Calculated properties

When monoclinic Ca-Au-Bi compound CaAu2Bi2 (P21/m) is calculated with r2SCAN+rVV10, the absorption of a small sphere in water (400 to 700 nm) is 14 μm²/μm³ and the absorption of a small sphere in water (700 to 1350 nm) is 4.1 μm²/μm³.